Simulation summary

Calculations on Ge2Al2O5 [P-3m1] with rev-vdW-DF2 yield a volume per atom of 11.1 Å³/atom.
Calculations on CoMn2 [Fmmm] with LDA (VWN) yield a net spin moment of 1.00 Bohr magnetons per atom.
With LDA, we obtain for Ir2RuSc3P3 [Amm2] (-2% (010) biaxial strain) a computed band gap of 0.00 eV.
With PBE, we obtain for zinc-blende GaSb [F-43m] a bulk modulus B_0 of 46 GPa. As measured, GaSb (F-43m) has a bulk modulus of 55 GPa (cubic).
Calculations on In3GaAl2Sb6 [Cm] with PBEsol yield a ΔH_f of -0.08 eV atom⁻¹.
Calculations on LaB3C3 [R3m] with LDA yield a volume per atom of 9.6 Å³/atom.
With HSE06, we obtain for InScN2 [P3m1] a computed band gap of 2.36 eV.
Calculations on Ga2Te3 [Cc] with GLLB-SC (remark: doubtful) yield an effective mass of electrons of 0.31 m0. Experiment gives Ga2Te3 (α, cubic, F-43m) an electron mass of 0.39 m_e.